Computed values

When AuCuSc10 (I4/mmm) is calculated with PBEsol, the mean atomic volume is 21.8 Å³ per atom.
We ran r²SCAN on GaAuTe2 (I-42d) and found that its mean atomic volume is 30.1 Å³ per atom.
When Ba3PtO4 (I4/mmm) (+0.5% biaxial strain in the (001) plane) is calculated with PBEsol, the mean atomic volume is 17.8 Å³ per atom.
We ran HSE06 on PtPdSc2Ca (Cmcm) and found that its mean atomic volume is 22.8 Å³ per atom.
We ran PET-OMat-S (machine-learned potential) on ordered LiMg0.5Zn0.5As (P-4m2) and found that its mean atomic volume is 18.8 Å³ per atom.
When GaCd2LiS4 (I-42m) ((001)-plane biaxial strain: -3%) is calculated with HSE03, the mean atomic volume is 22.3 Å³ per atom.
We ran PBEsol on ordered Hf0.5Ti1.5SiC3 (P3m1) ((0001)-plane biaxial strain: +1.5%) and found that its mean atomic volume is 12.6 Å³ per atom.
When TiHf2Te6 (P-3m1) is calculated with optB88-vdW, the mean atomic volume is 30.5 Å³ per atom.